Calculated properties

compound  space group  system  functional  result
BaPbSn2O6  P4/mmm  -  HSE06@PBE  calculated Eg^dir 3.636 eV
mullite-type Bi2Al4O9  -  +1% uniaxial deformation along [010]  PBE  me* 0.59 mₑ
gallium monoselenide  -  two-dimensional structure  r²SCAN+D3(BJ)  calculated band-gap energy 2.60 eV
MnFePtNi9  P4mm  -  PBEsol  magnetization M 1.00 μ_B/atom
NbWO4  Cmmm  -  r2SCAN  formation energy -2.35 eV atom⁻¹
SnGe7  P3m1  -  PBE  incompressibility 54 GPa
BaSnTi2O6  Pmm2  -  PBE  formation energy -2.68 eV atom⁻¹
Cr3Co3Bi2  P-6m2  -  LDA  magnetization M 0.40 μ_B/atom